First-principles data

Zr2Cu5Al (Pbam) / r2SCAN meta-GGA / plasma frequency 3.50 eV / rms Fermi velocity 3.61 ×10⁵ m/s / resistivity times mean free path 16.2 ×10⁻¹⁶ Ω m² / lowest plasma frequency 2.77 eV / highest plasma frequency 4.17 eV / resistivity times mean free path along best axis 12.5 ×10⁻¹⁶ Ω m²